thermal ALD of Ir on Ir(111) from Ir(CH2CHCHCH2)Cp, then O2, then CH3OH, doses: 10 Pa for 2 s then 100 Pa for 10 s then 100 Pa for 10 s, with 5 s purges / a mean-field microkinetic model on r2SCAN+rVV10//rev-vdW-DF2 (worse than guessing on published processes) (remark: this model missed its lab check; the model has no sink for the precursor's carbon, so any that stays limits growth; no growth of Ir, with solid C favoured; that may be false, as this functional puts deposition too far uphill) / net Ir growth per cycle at 100 °C 0.00 atoms/nm² / net Ir growth per cycle at 200 °C 0.00 atoms/nm²